Calculated properties

crystal	functional	remark	result
amorphous In18Ag14Te68	r2SCAN+rVV10	a learned potential made the glass	isochoric specific heat capacity from harmonic phonons at 100 K 0.172 J/g·K; isochoric specific heat capacity from harmonic phonons at 150 K 0.188 J/g·K; isochoric specific heat capacity from harmonic phonons at 200 K 0.195 J/g·K; isochoric specific heat capacity from harmonic phonons at 250 K 0.198 J/g·K; isochoric specific heat capacity from harmonic phonons at 300 K 0.199 J/g·K; isochoric specific heat capacity from harmonic phonons at 400 K 0.201 J/g·K
non-crystalline Y2O3-Ta2O5-TiO2 (31.2 mol% Y2O3 and 28.8 mol% Ta2O5, balance TiO2)	r2SCAN+rVV10	a learned potential made the glass	isochoric specific heat capacity from harmonic phonons at 500 K 0.461 J/g·K; isochoric specific heat capacity from harmonic phonons at 600 K 0.477 J/g·K
non-crystalline SiO2-B2O3-Al2O3 (24.6 mol% B2O3 and 20.3 mol% Al2O3, balance SiO2)	r2SCAN+rVV10	a learned potential made the glass; the cells have voids	isochoric specific heat capacity from harmonic phonons at 100 K 0.288 J/g·K; isochoric specific heat capacity from harmonic phonons at 150 K 0.445 J/g·K; isochoric specific heat capacity from harmonic phonons at 200 K 0.580 J/g·K; isochoric specific heat capacity from harmonic phonons at 250 K 0.696 J/g·K; isochoric specific heat capacity from harmonic phonons at 300 K 0.794 J/g·K; isochoric specific heat capacity from harmonic phonons at 400 K 0.946 J/g·K
a-Fe83P17	DFT (r2SCAN)	a learned potential made the glass; some cells are partly ordered	isochoric specific heat capacity from harmonic phonons at 500 K 0.467 J/g·K; isochoric specific heat capacity from harmonic phonons at 600 K 0.472 J/g·K
amorphous As25Te57Se18	r2SCAN+rVV10	a learned potential made the glass	isochoric specific heat capacity from harmonic phonons at 100 K 0.187 J/g·K; isochoric specific heat capacity from harmonic phonons at 150 K 0.211 J/g·K; isochoric specific heat capacity from harmonic phonons at 200 K 0.221 J/g·K; isochoric specific heat capacity from harmonic phonons at 250 K 0.226 J/g·K; isochoric specific heat capacity from harmonic phonons at 300 K 0.229 J/g·K; isochoric specific heat capacity from harmonic phonons at 400 K 0.232 J/g·K
non-crystalline ZrO2-Nb2O5-HfO2 (34.7 mol% HfO2 and 19.8 mol% Nb2O5, balance ZrO2)	r2SCAN+rVV10	a learned potential made the glass	isochoric specific heat capacity from harmonic phonons at 100 K 0.156 J/g·K; isochoric specific heat capacity from harmonic phonons at 150 K 0.240 J/g·K; isochoric specific heat capacity from harmonic phonons at 200 K 0.306 J/g·K; isochoric specific heat capacity from harmonic phonons at 250 K 0.354 J/g·K; isochoric specific heat capacity from harmonic phonons at 300 K 0.390 J/g·K; isochoric specific heat capacity from harmonic phonons at 400 K 0.436 J/g·K
non-crystalline Zr0.42Hf0.32Si0.26O2	r2SCAN+rVV10	a learned potential made the glass	isochoric specific heat capacity from harmonic phonons at 500 K 0.480 J/g·K; isochoric specific heat capacity from harmonic phonons at 600 K 0.500 J/g·K
non-crystalline Ge35S50Te15	r2SCAN+rVV10	a learned potential made the glass	isochoric specific heat capacity from harmonic phonons at 100 K 0.235 J/g·K; isochoric specific heat capacity from harmonic phonons at 150 K 0.298 J/g·K; isochoric specific heat capacity from harmonic phonons at 200 K 0.336 J/g·K; isochoric specific heat capacity from harmonic phonons at 250 K 0.358 J/g·K; isochoric specific heat capacity from harmonic phonons at 300 K 0.373 J/g·K; isochoric specific heat capacity from harmonic phonons at 400 K 0.388 J/g·K
non-crystalline Ge23Se11Te66	r2SCAN+rVV10	a learned potential made the glass	isochoric specific heat capacity from harmonic phonons at 100 K 0.178 J/g·K; isochoric specific heat capacity from harmonic phonons at 150 K 0.201 J/g·K; isochoric specific heat capacity from harmonic phonons at 200 K 0.212 J/g·K; isochoric specific heat capacity from harmonic phonons at 250 K 0.217 J/g·K; isochoric specific heat capacity from harmonic phonons at 300 K 0.220 J/g·K; isochoric specific heat capacity from harmonic phonons at 400 K 0.223 J/g·K
non-crystalline Ta0.8Hf0.13Sc0.07O2.365	r2SCAN+rVV10	a learned potential made the glass	isochoric specific heat capacity from harmonic phonons at 100 K 0.128 J/g·K; isochoric specific heat capacity from harmonic phonons at 150 K 0.188 J/g·K; isochoric specific heat capacity from harmonic phonons at 200 K 0.235 J/g·K; isochoric specific heat capacity from harmonic phonons at 250 K 0.270 J/g·K; isochoric specific heat capacity from harmonic phonons at 300 K 0.297 J/g·K; isochoric specific heat capacity from harmonic phonons at 400 K 0.332 J/g·K
non-crystalline Si0.63Ca0.37OxNy (N/(N+O) = 0.48)	r2SCAN+rVV10	a learned potential made the glass	isochoric specific heat capacity from harmonic phonons at 100 K 0.251 J/g·K; isochoric specific heat capacity from harmonic phonons at 150 K 0.401 J/g·K; isochoric specific heat capacity from harmonic phonons at 200 K 0.525 J/g·K; isochoric specific heat capacity from harmonic phonons at 250 K 0.626 J/g·K; isochoric specific heat capacity from harmonic phonons at 300 K 0.708 J/g·K; isochoric specific heat capacity from harmonic phonons at 400 K 0.827 J/g·K
non-crystalline Hf0.39Zr0.36La0.25OxNy (N/(N+O) = 0.06)	r2SCAN+rVV10	a learned potential made the glass	isochoric specific heat capacity from harmonic phonons at 100 K 0.145 J/g·K; isochoric specific heat capacity from harmonic phonons at 150 K 0.214 J/g·K; isochoric specific heat capacity from harmonic phonons at 200 K 0.266 J/g·K; isochoric specific heat capacity from harmonic phonons at 250 K 0.304 J/g·K; isochoric specific heat capacity from harmonic phonons at 300 K 0.331 J/g·K; isochoric specific heat capacity from harmonic phonons at 400 K 0.365 J/g·K
non-crystalline Al2O3-SiO2 (37 mol% Al2O3, balance SiO2)	r2SCAN+rVV10	a learned potential made the glass	isochoric specific heat capacity from harmonic phonons at 500 K 0.993 J/g·K; isochoric specific heat capacity from harmonic phonons at 600 K 1.05 J/g·K
non-crystalline Zn0.58Sn0.42O1.42	r2SCAN+rVV10	a learned potential made the glass	isochoric specific heat capacity from harmonic phonons at 500 K 0.495 J/g·K; isochoric specific heat capacity from harmonic phonons at 600 K 0.509 J/g·K
amorphous Hf57W38La5 oxide	r2SCAN+rVV10	a learned potential made the glass	isochoric specific heat capacity from harmonic phonons at 500 K 0.340 J/g·K; isochoric specific heat capacity from harmonic phonons at 600 K 0.353 J/g·K
non-crystalline Ge5Sb27Se68	r2SCAN+rVV10	a learned potential made the glass	isochoric specific heat capacity from harmonic phonons at 500 K 0.272 J/g·K; isochoric specific heat capacity from harmonic phonons at 600 K 0.274 J/g·K